Simulation summary

[r2SCAN+rVV10//rev-vdW-DF2] Al₃Ta(s) formation via Ta(CH₃O)₅(g) + 9/2 Al(CH₃)₃(g) → Al₃Ta(s) + 3/2 Al(CH₃O)(CH₃)₂(g) + 7/2 CO(g) + 21/2 CH₄(g) (remark: this method missed its lab check, putting depositions too far uphill): ΔE_elec of reaction = -0.11 eV, Δ_rG at 200 °C, p_i = 1 bar for every gas = -5.69 eV, Δ_rG at 300 °C, p_i = 1 bar for every gas = -6.77 eV, Δ_rG at 400 °C, p_i = 1 bar for every gas = -7.82 eV
[r2SCAN+rVV10//rev-vdW-DF2] the reaction ZrCpCl3(g) + 2 SiH3CH3(g) → ZrSi2(s) + CpH(g) + 2 CH4(g) + 3 HCl(g) (remark: this method missed its lab check, putting depositions too far uphill): ΔE_elec of reaction = 3.06 eV, Δ_rG at 200 °C, p_i = 1 bar for every gas = 1.54 eV, Δ_rG at 300 °C, p_i = 1 bar for every gas = 1.21 eV, Δ_rG at 400 °C, p_i = 1 bar for every gas = 0.89 eV
[RPBE//rev-vdW-DF2] reaction Ru(Me-amd)2(CO)2(g) + chd(g) → Ru(s) + cyclo[CH2CH2CH2CH2CHCH](g) + 2 CH3NC(CH3)NCH2(g) + 2 CO(g), Me-amd: N,N'-dimethylacetamidinate, chd: 1,3-cyclohexadiene (remark: this method missed its lab check, putting depositions too far uphill): ΔE_elec of reaction = 2.52 eV, Δ_rG at 200 °C, p_i = 1 bar for every gas = 0.15 eV, Δ_rG at 300 °C, p_i = 1 bar for every gas = -0.29 eV, Δ_rG at 400 °C, p_i = 1 bar for every gas = -0.73 eV
[rev-vdW-DF2] the reaction Mo(CO)6(g) + 6 SiH2I2(g) → MoSi2(s) + 4 SiHI3(g) + 6 CO(g) + 4 H2(g) (remark: this method missed its lab check, putting depositions too far uphill): ΔE_elec of reaction = 3.21 eV, Δ_rG at 200 °C, p_i = 1 bar for every gas = -1.30 eV, Δ_rG at 300 °C, p_i = 1 bar for every gas = -2.14 eV, Δ_rG at 400 °C, p_i = 1 bar for every gas = -2.99 eV
[r2SCAN+rVV10//rev-vdW-DF2] the reaction PtF6(g) + Al(CH3)3(g) → Pt(s) + AlF3(g) + 3 CH3F(g) (remark: this method missed its lab check, putting depositions too far uphill): ΔE_elec of reaction = -11.15 eV, Δ_rG at 200 °C, p_i = 1 bar for every gas = -12.15 eV, Δ_rG at 300 °C, p_i = 1 bar for every gas = -12.37 eV, Δ_rG at 400 °C, p_i = 1 bar for every gas = -12.59 eV
[optB88-vdW//rev-vdW-DF2] the reaction WF6(g) + 2 NH3(g) → W(s) + N2(g) + 6 HF(g) (remark: this method missed its lab check, putting depositions too far uphill): ΔE_elec of reaction = 4.78 eV, Δ_rG at 200 °C, p_i = 1 bar for every gas = 1.87 eV, Δ_rG at 300 °C, p_i = 1 bar for every gas = 1.32 eV, Δ_rG at 400 °C, p_i = 1 bar for every gas = 0.76 eV
[rev-vdW-DF2] reaction Co(iPr-amd)2(g) + CH3OH(g) → Co(s) + 2 HiPr-amd(g) + HCHO(g), HiPr-amd: N,N'-diisopropylacetamidine, iPr-amd: N,N'-diisopropylacetamidinate (remark: this method missed its lab check, putting depositions too far uphill): ΔE_elec of reaction = -0.71 eV, Δ_rG at 200 °C, p_i = 1 bar for every gas = -1.71 eV, Δ_rG at 300 °C, p_i = 1 bar for every gas = -1.90 eV, Δ_rG at 400 °C, p_i = 1 bar for every gas = -2.09 eV
[optB88-vdW//rev-vdW-DF2] the reaction TaCl5(g) + H2(g) + NH3(g) → TaN(s) + 5 HCl(g) (remark: this method missed its lab check, putting depositions too far uphill): ΔE_elec of reaction = 2.42 eV, Δ_rG at 200 °C, p_i = 1 bar for every gas = 0.97 eV, Δ_rG at 300 °C, p_i = 1 bar for every gas = 0.73 eV, Δ_rG at 400 °C, p_i = 1 bar for every gas = 0.49 eV